Computed values

Calculations on the gas-phase ion-pair formation e⁻ + LaCl3(SMe2) → LaCl3⁻ + Me2S⁺ + e⁻ with r2SCAN-D4//ωB97X-D3(BJ) (remark: not checked against measurements) yield a thermochemical threshold energy at 0 K of 7.95 eV. Calculations on a 3-layer stack of WS2 in AbA BcB CaC stacking (sites lettered from the bottom, anions in capitals, doped by two symmetric gates, carriers at 300 K, atoms held fixed, steps are vacuum above minus below, each extrapolated to the plane midway between the outermost atoms) with rev-vdW-DF2 with spin-orbit coupling (remark: the same calculation in r2SCAN+rVV10 missed its lab check) yield an electrostatic potential step with 3×10¹³ electrons per cm² of -26.0 mV.